DFT (PBEsol) predicts that tetragonal Hf5Zn3 (P4/mmm, #123) (-2% biaxial strain in the (001) plane) has a calculated band gap of 0.0 eV.

rigid-ion Morse (force field) predicts that n = 3 Ruddlesden–Popper Sr4Ti3O10 (+3% shear strain between [110] and [001]) has an energy relative to the unstrained cell of 2.623 meV/atom and a shear stress of 2.203 GPa.

PET-OMat-S+D3(BJ) (machine-learned potential) gives monoclinic C5H5NO3S (P21/c, #14) (at 4 GPa) (remark: without LO-TO splitting) a highest zone-center phonon frequency of 3250 cm⁻¹.

hybrid DFT (HSE06) gives trigonal Ta2Pt2Se5Te3 (P3m1, #156) a calculated band gap of 0.0 eV.

DFT-LDA gives monoclinic FeTaNbO6 (Cm, #8) (spins 120° spiral) a largest spin moment on one atom of 3.482 μB and an energy relative to the parallel start of 32.99 meV per Fe atom.

hybrid DFT (HSE06) predicts that cubic NaTaF6 (sodium hexafluorotantalate) (Fm-3m, #225) (+1% biaxial strain in the (111) plane) has a volume of 19 Å³ per atom.

DFT (r2SCAN) gives chalcopyrite-type CuPN2 a volume of 10 Å³ per atom.

GAM predicts that RbOsBr6 (R-3m) (at 1 GPa) has a volume of 35 Å³ per atom.

MACE-MPA-0 (machine-learned potential) predicts that tetragonal La5Ag4Cd (P4/mmm, #123) (+1% biaxial strain in the (001) plane) has an energy relative to the unstrained cell of 0.833 meV/atom and a mean in-plane stress, positive in tension of 0.477 GPa.

PET-OMat-S (machine-learned potential) gives Pb2CdBeS4 (P3m1) a volume of 27 Å³ per atom.

PET-OMAD-S (machine-learned potential) gives rhombohedral SrY4Se5 (R-3m, #166) a shear modulus (Hill average) of 30.58 GPa, a Young's modulus (Hill average) of 80.49 GPa, an elastic constant C11 of 112.8 GPa, an elastic constant C12 of 44.18 GPa, an elastic constant C13 of 61.03 GPa and an elastic constant C33 of 98.14 GPa.

HSE12s predicts that cubic Mg2NiCd (Fm-3m, #225) has a bulk modulus of 67 GPa.